Simulation summary

formula  theory  remark  maximum energy along the proposed reaction path, relative to the separately adsorbed reactants [eV]
reaction HCl* + O* → OH* + Cl* on Mo(321)  rev-vdW-DF2  this method missed its lab check; a lower minimum lies just before the saddle; no saddle was found on the path; the top lies below the separated reactants or products  -0.10
reaction SiI* + H* → HI* + Si* on Si-terminated hexagonal MoSi2(10-11)  r2SCAN+rVV10//rev-vdW-DF2  the same calculation in rev-vdW-DF2 missed its lab check; no saddle was found on the path  1.92
surface step AlF* + H* → Al* + HF* on an IrAl(110) surface terminated by both Al and Ir  optB88-vdW//rev-vdW-DF2  the same calculation in rev-vdW-DF2 missed its lab check; no saddle was found on the path; the top lies below the separated reactants or products  2.56
the reaction RhCl(CO)2* + AlI3* → AlClI3* + Rh(CO)2* on Al/Rh-terminated RhAl(110)  rev-vdW-DF2  this method missed its lab check; close to its periodic image, so may depend on the cell's size; no saddle, as the path falls straight to the products  2.20